NbW2SiGe5 (Cm, #8), (010) facet, 4.7 Å slab / DFT-PBE / electronic density of states near the Fermi level (within about 0.2 eV): 0.616 states/eV per atom
gadolinium mononitride (Fm-3m, #225), (001) facet, 9.8 Å slab / DFT-PBEsol / ⟨dNN⟩: 2.338 Å / film thickness t from the outermost nuclear positions: 7.278 Å / shortest nearest-neighbor distance: 2.326 Å
Ba5Al5Pb (P-6m2, #187), substitutional strontium on the barium site (5-fold site), sublattice concentration 1/15 / DFT (r2SCAN) / energy of substitution: -0.04 eV
K2PbSiTe4 (C2/m, #12), (010) facet, 10.5 Å slab / WC / electronic density of states near the Fermi level (within about 0.2 eV): 0.354 states/eV per atom
ZrSi2N4 (Fd-3m, #227) / HSE03 / calculated VBM–CBM gap: 4.10 eV
CdZnS2, (11-20) film, about 8 Å thick (on the ordered crystal's own axes), with Te for the outermost S / HSE06@PBE / E_vac − E_CBM: 3.34 eV
tetragonal Fe2As (P4/nmm), (100) surface, 5.5 Å film / DFT (LDA) / electronic density of states near the Fermi level (within about 0.2 eV): 0.981 states/eV per atom / spin polarization around the Fermi energy: -32.31 % / max. atomic spin moment ms: 2.599 μ_B
Ti2CN (R-3m) / DFT (r2SCAN) / electronic density of states near the Fermi level (within about 0.4 eV): 0.304 states/eV per atom